First-principles data

DFT (r2SCAN) predicts that a (010)-oriented Ga2SiO5 surface (space group Pnma, #62) has a surface energy of 0.61 J/m2.
DFT (r2SCAN) predicts that a (100)-oriented CaFe4Pt2 surface (space group P4_2/mnm, #136) has a surface energy of 1.69 J/m2.
r²SCAN+rVV10 predicts that a (100)-oriented CsBiO2 surface (space group Pbcm, #57) has a surface energy of 0.17 J/m2.
DFT (r2SCAN) predicts that a (100)-oriented sulvanite-type copper tantalum selenide surface (space group P-43m, #215) has a surface energy of 0.45 J/m2.
DFT (r2SCAN) predicts that a (310)-oriented HfZr4N4 surface (space group I4/m, #87) has a surface energy of 1.69 J/m2.
DFT (r2SCAN) gives the (101) surface of KSc(CO3)2 (space group I-42d) a surface energy of 0.36 J/m2.
r²SCAN+rVV10 predicts that a (213)-oriented scheelite-type silver perrhenate surface has a surface energy of 0.45 J/m2.
DFT (r2SCAN) predicts that a (0001)-oriented Ni3Ga2Sn surface (space group P-6m2, #187) (without spin polarization) has a surface energy of 1.32 J/m2.
r²SCAN+rVV10 predicts that a (010)-oriented Li4Mg3Zn9In4S20 surface (space group P1, #1) (remark: may be polar) has a surface energy of 0.81 J/m2.
DFT (r2SCAN) gives a (20-25)-oriented NbMnCo3Si surface (space group R3m, #160) a surface energy of 2.65 J/m2.
r²SCAN+rVV10 predicts that a (11-1)-oriented GdAg12Cd12Ga11Te36 surface (space group Cm, #8) has a surface energy of 0.47 J/m2.
DFT (r2SCAN) gives a (110)-oriented BaSrSn2Se3S surface (space group P2_1, #4) a surface energy of 0.31 J/m2.